DFT results

Within MACE-MPA-0 (machine-learned potential), ordered Ga$_{0.8}$Al$_{0.2}$P$_{0.2}$As$_{0.8}$ in I$\bar{4}$m2 is found to have a bulk modulus B of 72 GPa.
Within PBE+D3, a sheet of BiSbTe3 in R3m (2 layers) is found to have a harmonic average of the effective mass of holes over crystal directions of 0.233 m₀.